Simulation summary

- CuGe<sub>2</sub>SSe<sub>2</sub> (space group P3m1, no. 156): PET-MAD-S 1.6 (machine-learned potential) E<sub>f</sub> -0.15 eV/atom
- Bi<sub>3</sub>La<sub>6</sub>PS<sub>2</sub> (space group C2/m, no. 12): LDA (remark: doubtful: it includes the strain energy of another functional's geometry) E<sub>f</sub> -1.54 eV/atom
- Al<sub>2</sub>Ga<sub>3</sub>Hf<sub>3</sub> (space group Pmmm, no. 47): HSE E<sub>f</sub> -0.46 eV/atom
- Gd2Ni8GaGe (space group Immm): GGA-PBEsol E<sub>f</sub> -0.51 eV/atom
- V3Mn4Ge (space group R-3m): MS-PBEl (remark: doubtful: it includes the strain energy of another functional's geometry) E<sub>f</sub> -0.30 eV/atom
- BiLi<sub>3</sub>Se<sub>4</sub> (space group I4/mmm, no. 139): MS2 (remark: doubtful: it includes the strain energy of another functional's geometry) E<sub>f</sub> -0.67 eV/atom
- Mg2TeO5 (space group C2/c): MS2 (remark: doubtful: it includes the strain energy of another functional's geometry) E<sub>f</sub> -2.15 eV/atom
- BiVAs2 (space group R3m): RPA@r2SCAN (remark: doubtful: it includes the strain energy of another functional's geometry) E<sub>f</sub> -0.01 eV/atom
- HfZr2VN4 (space group Cm): PET-OMat-S (machine-learned potential) E<sub>f</sub> -1.59 eV/atom
- ordered In<sub>0.8</sub>Al<sub>0.2</sub>Sb (space group R-3m, no. 166): PET-MAD-S 1.6 (machine-learned potential) E<sub>f</sub> -0.03 eV/atom
- Hf2TiGeO8 (space group Cmmm): HSE (remark: doubtful: it includes the strain energy of another functional's geometry) E<sub>f</sub> -3.04 eV/atom
- Li<sub>4</sub>BaSb<sub>2</sub> (space group R-3m, no. 166): r²SCAN E<sub>f</sub> -0.94 eV/atom